Q: What does r2SCAN give for Pb2ZnSi2O7 (P-421m)?
A: The electron effective mass m* is 0.39 m_e.

Task: estimate the r2SCAN+rVV10 result for sodium copper niobium sulfide (Na₂CuNbS₄) (P4̄2m).
Answer: electron effective mass m* 1.90 m_e